Simulation summary

KNaLiAs (No. 31) | HSE06 hybrid DFT | lattice contribution to the thermal conductivity at 300 K, maximum over all directions (Boltzmann transport, HSE06) 1.09 W m-1 K-1
AlWO4 (C2/m), temperature: 300 | HSE06 hybrid DFT | lattice contribution to the thermal conductivity at 300 K, maximum over all directions (Boltzmann transport, HSE06) 44.95 W m-1 K-1 | directionally averaged lattice thermal conductivity κL of the isotopically pure crystal at 300 K from the HSE06 phonon BTE 32.63 W m-1 K-1 | Γ_4ph/Γ_total of heat-carrying modes (300 K, BTE, HSE06) 2.0 % | Λ50 at 300 K (phonon BTE, HSE06) 71.9 nm | a-axis lattice thermal conductivity at 300 K (BTE, HSE06) 24.85 W m-1 K-1 | bb component of the lattice thermal conductivity tensor at 300 K (BTE with HSE06 force constants) 44.95 W m-1 K-1
Be₂PtS₃ (No. 115), temperature: 300 | HSE06 hybrid DFT | lattice contribution to the thermal conductivity at 300 K, maximum over all directions (Boltzmann transport, HSE06) 76.66 W m-1 K-1 | directionally averaged lattice thermal conductivity κL of the isotopically pure crystal at 300 K from the HSE06 phonon BTE 58.71 W m-1 K-1 | Γ_4ph/Γ_total of heat-carrying modes (300 K, BTE, HSE06) 4.9 % | Λ50 at 300 K (phonon BTE, HSE06) 171.8 nm | a-axis lattice thermal conductivity at 300 K (BTE, HSE06) 76.66 W m-1 K-1 | bb component of the lattice thermal conductivity tensor at 300 K (BTE with HSE06 force constants) 76.66 W m-1 K-1
CsTiNbO₅ (No. 62), temperature: 300 | HSE06+D3 | lattice contribution to the thermal conductivity at 300 K, maximum over all directions (Boltzmann transport, HSE06) 5.40 W m-1 K-1 | directionally averaged lattice thermal conductivity κL of the isotopically pure crystal at 300 K from the HSE06 phonon BTE 2.89 W m-1 K-1 | Γ_4ph/Γ_total of heat-carrying modes (300 K, BTE, HSE06) 6.5 % | Λ50 at 300 K (phonon BTE, HSE06) 9.2 nm | a-axis lattice thermal conductivity at 300 K (BTE, HSE06) 2.11 W m-1 K-1 | bb component of the lattice thermal conductivity tensor at 300 K (BTE with HSE06 force constants) 5.40 W m-1 K-1
SnGeO₄ (No. 65), temperature: 300, grain: 20 | HSE06 hybrid DFT | lattice contribution to the thermal conductivity at 300 K, maximum over all directions (Boltzmann transport, HSE06) 40.15 W m-1 K-1 | directionally averaged lattice thermal conductivity κL of the isotopically pure crystal at 300 K from the HSE06 phonon BTE 34.70 W m-1 K-1 | Γ_4ph/Γ_total of heat-carrying modes (300 K, BTE, HSE06) 3.3 % | Λ50 at 300 K (phonon BTE, HSE06) 69.0 nm | a-axis lattice thermal conductivity at 300 K (BTE, HSE06) 25.83 W m-1 K-1 | bb component of the lattice thermal conductivity tensor at 300 K (BTE with HSE06 force constants) 34.17 W m-1 K-1
MgSi₂P₂Cl₂ (No. 166), temperature: 300 | HSE06+D3 | lattice contribution to the thermal conductivity at 300 K, maximum over all directions (Boltzmann transport, HSE06) 39.01 W m-1 K-1 | directionally averaged lattice thermal conductivity κL of the isotopically pure crystal at 300 K from the HSE06 phonon BTE 27.30 W m-1 K-1 | Γ_4ph/Γ_total of heat-carrying modes (300 K, BTE, HSE06) 9.0 % | Λ50 at 300 K (phonon BTE, HSE06) 92.5 nm | a-axis lattice thermal conductivity at 300 K (BTE, HSE06) 39.01 W m-1 K-1 | bb component of the lattice thermal conductivity tensor at 300 K (BTE with HSE06 force constants) 39.01 W m-1 K-1
KCuO₂ (No. 63), temperature: 300 | HSE06 hybrid DFT | lattice contribution to the thermal conductivity at 300 K, maximum over all directions (Boltzmann transport, HSE06) 14.94 W m-1 K-1 | directionally averaged lattice thermal conductivity κL of the isotopically pure crystal at 300 K from the HSE06 phonon BTE 6.63 W m-1 K-1 | Γ_4ph/Γ_total of heat-carrying modes (300 K, BTE, HSE06) 15.9 % | Λ50 at 300 K (phonon BTE, HSE06) 8.2 nm | a-axis lattice thermal conductivity at 300 K (BTE, HSE06) 1.81 W m-1 K-1 | bb component of the lattice thermal conductivity tensor at 300 K (BTE with HSE06 force constants) 2.86 W m-1 K-1
BaGeSi (No. 31), temperature: 300 | HSE06 hybrid DFT | lattice contribution to the thermal conductivity at 300 K, maximum over all directions (Boltzmann transport, HSE06) 1.13 W m-1 K-1 | directionally averaged lattice thermal conductivity κL of the isotopically pure crystal at 300 K from the HSE06 phonon BTE 1.01 W m-1 K-1 | Γ_4ph/Γ_total of heat-carrying modes (300 K, BTE, HSE06) 6.3 % | Λ50 at 300 K (phonon BTE, HSE06) 26.7 nm | a-axis lattice thermal conductivity at 300 K (BTE, HSE06) 1.13 W m-1 K-1 | bb component of the lattice thermal conductivity tensor at 300 K (BTE with HSE06 force constants) 0.87 W m-1 K-1